{"formula": "SiC", "sg": "Pnma, #62", "xc": "G0W0@r²SCAN", "calculated least direct gap by G0W0 with spin-orbit coupling [eV]": 3.66, "calculated excess of the least direct gap over the band gap by G0W0 with spin-orbit coupling [eV]": 0.00}
{"formula": "Sr4BeSi3B2O14", "sg": "P1", "xc": "G0W0@r²SCAN (with r²SCAN's spin-orbit coupling added)", "calculated least direct gap by G0W0 with spin-orbit coupling [eV]": 8.02, "calculated excess of the least direct gap over the band gap by G0W0 with spin-orbit coupling [eV]": 0.21}
{"formula": "ZnBeSe2", "sg": "I-42d, #122", "xc": "G0W0@r²SCAN (with r²SCAN's spin-orbit coupling added)", "calculated least direct gap by G0W0 with spin-orbit coupling [eV]": 4.02, "calculated excess of the least direct gap over the band gap by G0W0 with spin-orbit coupling [eV]": 0.00}
{"formula": "Li7I8", "sg": "Cm", "xc": "G0W0@r²SCAN (with r²SCAN's spin-orbit coupling added)", "calculated least direct gap by G0W0 with spin-orbit coupling [eV]": 3.87, "calculated excess of the least direct gap over the band gap by G0W0 with spin-orbit coupling [eV]": 0.38}
{"formula": "MgAlBiTe", "sg": "R3m, #160", "xc": "G0W0@r²SCAN (with r²SCAN's spin-orbit coupling added)", "calculated least direct gap by G0W0 with spin-orbit coupling [eV]": 0.77, "calculated excess of the least direct gap over the band gap by G0W0 with spin-orbit coupling [eV]": 0.00}
{"formula": "CsBC5", "sg": "P-6m2, #187", "xc": "G0W0@r²SCAN (with r²SCAN's spin-orbit coupling added)", "calculated least direct gap by G0W0 with spin-orbit coupling [eV]": 0.80, "calculated excess of the least direct gap over the band gap by G0W0 with spin-orbit coupling [eV]": 0.13}
{"formula": "CsKI2", "sg": "R-3m, #166", "xc": "G0W0@r²SCAN (with r²SCAN's spin-orbit coupling added)", "calculated least direct gap by G0W0 with spin-orbit coupling [eV]": 6.12, "calculated excess of the least direct gap over the band gap by G0W0 with spin-orbit coupling [eV]": 0.00}
{"formula": "K4In3AlP4", "sg": "Pm", "xc": "G0W0@r²SCAN (with r²SCAN's spin-orbit coupling added)", "calculated least direct gap by G0W0 with spin-orbit coupling [eV]": 1.56, "calculated excess of the least direct gap over the band gap by G0W0 with spin-orbit coupling [eV]": 0.07}
{"formula": "MgBeSi2As4", "sg": "I-4, #82", "xc": "G0W0@r²SCAN (with r²SCAN's spin-orbit coupling added)", "calculated least direct gap by G0W0 with spin-orbit coupling [eV]": 1.98, "calculated excess of the least direct gap over the band gap by G0W0 with spin-orbit coupling [eV]": 0.00}
{"formula": "ZrAuIn", "sg": "F-43m, #216", "xc": "G0W0@r²SCAN (with r²SCAN's spin-orbit coupling added)", "calculated least direct gap by G0W0 with spin-orbit coupling [eV]": 0.79, "calculated excess of the least direct gap over the band gap by G0W0 with spin-orbit coupling [eV]": 0.29}
{"formula": "LiBSe2", "sg": "I-42d, #122", "xc": "G0W0@r²SCAN (with r²SCAN's spin-orbit coupling added)", "calculated least direct gap by G0W0 with spin-orbit coupling [eV]": 3.34, "calculated excess of the least direct gap over the band gap by G0W0 with spin-orbit coupling [eV]": 0.00}
{"formula": "Ba2Ge", "sg": "Fm-3m, #225", "xc": "G0W0@r²SCAN (with r²SCAN's spin-orbit coupling added)", "calculated least direct gap by G0W0 with spin-orbit coupling [eV]": 0.30, "calculated excess of the least direct gap over the band gap by G0W0 with spin-orbit coupling [eV]": 0.00}
{"formula": "GaAl3N4", "sg": "Pmn2_1, #31", "xc": "G0W0@r²SCAN (with r²SCAN's spin-orbit coupling added)", "calculated least direct gap by G0W0 with spin-orbit coupling [eV]": 5.59, "calculated excess of the least direct gap over the band gap by G0W0 with spin-orbit coupling [eV]": 0.00}
{"formula": "2H-MoSe2", "sg": "P63/mmc", "xc": "G0W0@r²SCAN (with r²SCAN's spin-orbit coupling added)", "calculated least direct gap by G0W0 with spin-orbit coupling [eV]": 1.70, "calculated excess of the least direct gap over the band gap by G0W0 with spin-orbit coupling [eV]": 0.40}